First-principles data

According to PBEsol on HSE06 geometries, a substitutional iridium impurity at the zirconium site in monoclinic ZrO2 (charge 0, spin 1/2, about C1 symmetry, nucleus: Zr with 7 O at 2.06 to 2.32 Å, 3.36 Å from the atom with the most spin) (remark: hardly checked against measurements for such a metal; the isotropic part is numerically unsure by about 3 MHz; the isotropic part lacks core polarization) has an isotropic hyperfine parameter a for zirconium-91 of -12.6 MHz.